Ge4 Ni3 Pd1 [Pm, #6], at 5 GPa
functional: GGA-PBEsol
maximum first-shell bond length around nickel: 2.822 Å
volumetric strain: -3.033 %

Ba2 Mn4 O8 Y1 [Cmmm, #65]
functional: PBE+U
V/N: 15.0 A^3/atom

Mg1 O3 Zn2 [Imm2, #44], +2.4% uniaxial strain along [001]
functional: SevenNet-0 (machine-learned potential)
strain-induced change in total energy: 1.259 meV atom⁻¹
uniaxial stress σ (positive in tension): 1.423 GPa

Cu1 Sn3 Zr5 [P6$_{3}$/mcm, #193], -3% uniaxial strain along [11-20], other dimensions held
functional: PET-OMAD-S (machine-learned potential)
strain-induced change in total energy: 12.64 meV atom⁻¹
uniaxial stress σ (positive in tension): -6.885 GPa

ordered Mg$_{0.25}$Zn$_{0.75}$O [Amm2, #38], +0.75% uniaxial strain along [001]
functional: rigid-ion Morse (force field)
strain-induced change in total energy: 0.232 meV atom⁻¹
uniaxial stress σ (positive in tension): 0.809 GPa

YScIn2N4 [Cm], +3% shear strain between [001] and [010]
functional: MACE-MPA-0 (machine-learned potential)
strain-induced change in total energy: 3.487 meV atom⁻¹
shearing stress: 2.841 GPa

Fe1 S3 Sn1 [R3m, #160]
functional: rev-vdW-DF2
remark: not the ground state
total magnetic moment per atom: 0.25 μ_B/atom

Ga2 Re1 [P6$_{3}$/mmc, #194]
functional: GGA-PBEsol
formation energy per atom: 0.33 eV atom⁻¹